Calculated properties

RPBE on r²SCAN geometries gives one impact of a neutral 25 eV Ar atom on (0001) face of α-quartz SiO2 bearing 9.7 geminal Si–OH per nm², after 2.8 HF per nm² were added (incident along the normal, on a line that passes 1.49 Å from H 2.4 Å above the top and 1.65 Å from O 1.6 Å above the top, slab at 0 K) (remark: not checked against measurements; a longer run might end differently; one trajectory, not a mean) a post-impact energy of the relaxed slab and all species leaving it, kinetic energy excluded, with respect to the original slab and the isolated projectile of 0.80 eV. r²SCAN+rVV10 on r²SCAN geometries gives one impact of a neutral 5 eV Cl atom on Si(100)-(2×1) with F-saturated dimers (1 F on each dimer Si) (θ = 0°, impact point 0.1 Å from the uppermost Si atom, impact parameter 0.59 Å to an F at +1.5 Å and 0.10 Å to an Si at 0 Å relative to the top, Ts = 0 K) (remark: not checked against measurements; one trajectory, not a mean) a residual energy change of the relaxed slab with the Cl and everything it emitted, at rest, versus the pristine slab and the isolated projectile of -2.21 eV. PBEsol on r²SCAN geometries predicts that one impact of a neutral 25 eV Ar atom on Ge(100)-(2×1) with Cl-saturated dimers (1 Cl on each dimer Ge) (incident normally, aim point 0.1 Å from the uppermost atom, Cl, path passing Cl 2.0 Å above the top at 0.10 Å and Ge at the top at 0.69 Å, slab at 0 K) (remark: not checked against measurements; not converged with the k-mesh; one trajectory, not a mean) has a post-impact energy of the relaxed slab and all species leaving it, kinetic energy excluded, with respect to the original slab and the isolated projectile of 3.41 eV. PBEsol on r²SCAN geometries predicts that one impact of a neutral 15 eV He atom on bare W(100) (incident along the normal, on a line that passes 1.46 Å from W at the top and 1.59 Å from W at the top, slab at 0 K) (remark: not checked against measurements; one trajectory, not a mean; too near zero to tell its sign) has a post-impact energy of the relaxed slab and all species leaving it, kinetic energy excluded, with respect to the original slab and the isolated projectile of -0.12 eV. r²SCAN+rVV10 on r²SCAN geometries gives one impact of a neutral 50 eV Ar atom on hydroxylated monoclinic HfO2(001), with 7.6 bridging OH per nm², after adding 7.6 HF per nm² (incident along the normal, aimed at a point 0.1 Å from the highest Hf atom, on a line that passes 0.70 Å from F at the top and 1.99 Å from H at the top, slab at 0 K) (remark: not checked against measurements; a longer run might end differently; an atom too slow to escape was removed all the same; one trajectory, not a mean) a post-impact energy of the relaxed slab and all species leaving it, kinetic energy excluded, with respect to the original slab and the isolated projectile of 5.27 eV. r²SCAN+rVV10 on r²SCAN geometries predicts that one impact of a neutral 5 eV O atom on clean Cu(111) surface (normal incidence, impact line 0.71 Å from one top Cu atom and 1.90 Å from another top Cu atom, slab at 0 K) (remark: not checked against measurements; one trajectory, not a mean) has a residual energy change of the relaxed slab with the O and everything it emitted, at rest, versus the pristine slab and the isolated projectile of -4.45 eV.